First-principles data

Task: estimate the DFT (r2SCAN) result for BSiAsN4 (R3).
Answer: hole mass (harmonic mean over directions) 1.309 m_e

Task: estimate the GW (G0W0@r2SCAN) result for OsCl4 (Cmmm) (+2% biaxial strain in the (001) plane, other dimensions held).
Answer: theoretical band gap 2.42 eV

Task: estimate the DFT-PBEsol result for CaPb2S3 (I4/mmm).
Answer: volume 24.7 Å³ per atom

Q: What does DFT (r2SCAN) give for In3Al3P2As4 (P3m1) (+1.5% biaxial strain in the (0001) plane)?
A: The mean electron effective mass is 0.09 electron masses.

Q: What does rev-vdW-DF2 give for P4SO7 (P-1)?
A: The volume is 15.1 Å³ per atom.

Task: estimate the DFT-PBEsol result for BaPb2Te3 (P-3m1).
Answer: hole mass (harmonic mean over directions) 0.258 m_e and median energy of the optical transitions 2.788 eV

Task: estimate the DFT-PBEsol result for Nb2CoZn (P4/mmm).
Answer: lowest optical phonon at the zone centre (negative if imaginary) 135.7 cm⁻¹

Task: estimate the PBEsol+SOC result for Co2IrNi3Ga2 (P-4m2).
Answer: net magnetic moment 0.52 μB per atom

Q: What does DFT-PBEsol give for Ca2MnS3 (P-3m1) (remark: not the ground state)?
A: The elastic constant C33 is 116.0 GPa, the elastic constant C44 is 44.13 GPa, the largest spin moment on one atom is 4.288 μB, the Poisson's ratio (Hill average) is 0.264, the longitudinal speed of sound in a polycrystal is 6.225 km/s and the transverse speed of sound in a polycrystal is 3.527 km/s.

Q: What does rev-vdW-DF2 give for ScBN2 (C2/m) (+2% uniaxial strain along [100], other dimensions held)?
A: The density of states within about 0.2 eV of the Fermi level is 0.138 states/eV per atom.

Task: estimate the DFT (r2SCAN) result for Ir3Cd7 (Im-3m) (-1.5% biaxial strain in the (111) plane, other dimensions held).
Answer: density of states within about 0.4 eV of the Fermi level 0.469 states/eV per atom, energy relative to the unstrained cell 6.670 meV/atom and mean in-plane stress, positive in tension -3.019 GPa

Task: estimate the DFT (r2SCAN) result for Ga5Sb3N5As3 (Pm).
Answer: density of states within about 0.4 eV of the Fermi level 0.180 states/eV per atom